Calculated properties

Crystal & Space group & Method & Result \\
\hline
CuIr$_{2}$Ti$_{3}$ & Cmmm & r2SCAN & Bader partial charge averaged over Ti sites 1.48 e; Bader partial charge averaged over Ir sites -1.78 e; Bader partial charge averaged over Cu sites -0.87 e \\
Sr2GeSi & P21/m & r2SCAN & Bader partial charge averaged over Sr sites 1.30 e; Bader partial charge averaged over Ge sites -1.35 e; Bader partial charge averaged over Si sites -1.25 e \\
Ga$_{9}$La$_{3}$Zn$_{2}$ & Immm & r2SCAN & Bader partial charge averaged over La sites 1.36 e; Bader partial charge averaged over Zn sites -0.19 e; Bader partial charge averaged over Ga sites -0.41 e \\
Cr$_{5}$MoV$_{6}$ & Cmmm & r2SCAN & Bader partial charge averaged over V sites 0.49 e; Bader partial charge averaged over Mo sites -0.95 e; Bader partial charge averaged over Cr sites -0.39 e \\